Simulation summary

compound & case & functional & remark & result \\
\hline
the gas-phase dissociative electron attachment e⁻ + MoCl4(NEt2) → MoCl3(NEt2)⁻ + Cl & - & PBE0-D3(BJ)//ωB97X-D3(BJ) & not checked against measurements & 0 K thermochemical threshold energy 0.33 eV \\
CoCp2 adsorbed on hydroxylated wurtzite ZnO(10-10), with 3.0 terminal OH, 3.0 bridging OH and 3.0 H2O per nm² & molecular adsorption, coverage 0.75 nm⁻² & r2SCAN+rVV10 & the gap nearly closes, so it's sensitive to the cell and method & ΔE_c,nl on adsorption (nonlocal dispersion term) -0.46 eV \\